First-principles data

We ran rigid-ion Morse (force field) on Ba3ZrTi2O9 [P4/mmm] and found that its volume is 13.5 Å³ per atom.